r2SCAN meta-GGA run on divanadium nitride in No. 162, Fe dissolved, chemical-potential range limited by precipitation of the pure elements or by vacancies forming spontaneously, without other compounds as competing phases (remark: this method missed its lab check) finished: equilibrium activation energy Q for diffusion via V vacancies in the V-rich limit, measured from its lowest-energy site = 5.05 eV, equilibrium E_a for V-vacancy-assisted diffusion from the ground-state site, N-rich = 3.41 eV